First-principles data

* Na2Pb2TeSe2 (R-3m, no. 166): r²SCAN+rVV10 hydrogenic donor binding energy 1.8 meV, effective donor Bohr radius aD 78.0 Å, static relative permittivity εr screening a point charge 55.0
* Cu3Be2B3Te8 (Pc): r²SCAN+rVV10 formation energy from the elements 0.0 eV/atom
* Al3SbTe2 (P3m1, no. 156), (11-20) face: r²SCAN+rVV10 γ_surf 0.6 J m⁻²
* Li4GeSiO6 (Pmn2_1, no. 31), neutral germanium monovacancy, in the germanium-rich limit: r²SCAN defect formation energy 8.3 eV